First-principles data

Formula & Symmetry & Method & Result \\
\hline
Pb$_{3}$BiRhIr$_{3}$O$_{14}$ & R$\bar{3}$m & r2SCAN & crystallographic density D$_{x}$ 10.62 g cm⁻³; energy above the convex hull of competing phases -2 meV atom⁻¹; cohesive energy 4.62 eV atom⁻¹; D(E$_{F}$) 0.31 per eV per atom \\
LaAg$_{2}$AlTe$_{4}$ & I$\bar{4}$2m & r2SCAN & crystallographic density D$_{x}$ 6.19 g cm⁻³; energy above the convex hull of competing phases 99 meV atom⁻¹; cohesive energy 3.53 eV atom⁻¹ \\
ScTi2Ir3 & C2/m & PBEsol & crystallographic density D$_{x}$ 13.12 g cm⁻³; energy above the convex hull of competing phases 50 meV atom⁻¹; D(E$_{F}$) 0.78 per eV per atom \\
SrPtO$_{3}$ & R$\bar{3}$ & r2SCAN & crystallographic density D$_{x}$ 7.80 g cm⁻³; energy above the convex hull of competing phases 103 meV atom⁻¹; cohesive energy 4.82 eV atom⁻¹ \\